{"compound": "Ba₄Sn₁₁RuO₁₆", "space_group": "P1", "method": "r²SCAN", "calculated band gap [eV]": 0.91}
{"compound": "Hf₃Ni₇", "space_group": "P1̄", "method": "r²SCAN", "net magnetic moment [μB/atom]": 0.00}
{"compound": "LaZn₁₁(210) surface", "space_group": "I4₁/amd", "method": "the study of adsorption in HSE06+D4 (starting from r²SCAN's structures)", "adsorption energy of OH by HSE06+D4 [eV]": -1.05, "adsorption energy of Cl by HSE06+D4 [eV]": -1.92, "adsorption energy of Cl less that of OH by HSE06+D4 [eV]": -0.87}
{"compound": "CaHgO2", "space_group": "R-3m", "method": "DD-RSH-CAM with spin-orbit coupling", "calculated band gap [eV]": 5.16}
{"compound": "Rb₄In₂S₅", "space_group": "P1̄", "method": "r²SCAN+rVV10", "bulk modulus [GPa]": 22}
{"compound": "CoRh₂O₄(111) surface", "space_group": "Fd3̄m", "method": "RPBE", "adsorption energy of H by RPBE [eV]": -0.35, "adsorption energy of OOH by RPBE [eV]": 2.967, "adsorption energy of H less that of OOH by RPBE [eV]": -3.31}
{"compound": "CoIr", "space_group": "P-6m2", "method": "r²SCAN", "energy of the cheapest swap of two unlike atoms [eV]": 0.22}
{"compound": "Ba2PrGaS5", "space_group": "Fmmm", "method": "r²SCAN", "formation energy [eV/atom]": -2.00}
{"compound": "K2Se2O7", "space_group": "C2/c", "method": "r²SCAN+rVV10", "depth of the self-trapped hole's level [eV]": 2.49, "hole self-trapping energy [eV]": 0.952}
{"compound": "MnNi₃Ga(100) surface", "space_group": "C2/c", "method": "r²SCAN", "work function [eV]": 4.74}
{"compound": "MoCoPt₂", "space_group": "P4/mmm", "method": "r²SCAN", "remark": "the magnetic order is undecided", "net magnetic moment [μB/atom]": 0.12}
{"compound": "CaPt₃Si₂", "space_group": "C2/m", "method": "r²SCAN", "volume [Å³/atom]": 17.4}
{"compound": "Y₃SnN₂(101̄0) surface", "space_group": "P6₃/mmc", "method": "r²SCAN+rVV10", "work function [eV]": 2.88}
{"compound": "MgTe", "space_group": "F-43m", "system": "Ag on Mg's site", "method": "the study of a defect (r²SCAN+rVV10, against HSE06's band edges, with one trapped carrier's self-interaction removed)", "defect's formation energy in mid-gap, under the growth that favours it [eV]": 0.27}
{"compound": "Ba₃SrRu₂O₉(001) surface", "space_group": "C2/c", "method": "r²SCAN", "remark": "perhaps lowered by a distortion", "surface energy [J/m2]": 0.87}
{"compound": "perovskite CaZrS₃", "space_group": "Pnma", "method": "DD-r²SCANH with spin-orbit coupling", "excess of the least direct gap over the band gap by DD-r2SCANH [eV]": 0.00}
{"compound": "Sr₃PbI₈(0001) surface", "space_group": "P6₃mc", "method": "r²SCAN", "surface energy [J/m2]": 0.16}
{"compound": "AuTl₂Sn₃", "space_group": "Cm", "method": "r²SCAN", "elongation of the equilibrium shape": 1.01, "flatness of the equilibrium shape": 1.289, "share of the equilibrium shape on its main form of face [%]": 18, "mean surface energy of the equilibrium shape [J/m²]": 0.35, "formation energy of a 5 nm particle [eV per atom]": 0.075, "sphericity of the equilibrium shape": 0.94}
{"compound": "Nb₅N₆", "space_group": "P6₃/mcm", "system": "isolated In solute atom", "method": "r²SCAN", "heat of solution of In [eV]": 1.58, "heat of solution of In at saturation [eV]": 1.58, "change of volume by one atom of In [Å³]": 3.4}
{"compound": "RhZr₂₃N₁₂", "space_group": "Pmm2", "system": "no spin", "method": "r²SCAN", "formation energy [eV/atom]": -1.32}
{"compound": "SrMg₅(112̄1) surface", "space_group": "P6/mmm", "method": "r²SCAN", "work function [eV]": 3.45}
{"compound": "ThMnSi₂", "space_group": "Cmcm", "method": "r²SCAN", "energy of the cheapest swap of two unlike atoms [eV]": 1.29}
{"compound": "Ru₄Al₃B₂(110) surface", "space_group": "P4/mmm", "method": "r²SCAN", "work function [eV]": 4.93}
{"compound": "Lu2W3O12", "space_group": "Pbcn", "method": "HSE", "calculated least direct gap [eV]": 6.29, "calculated band gap with spin-orbit coupling [eV]": 6.21}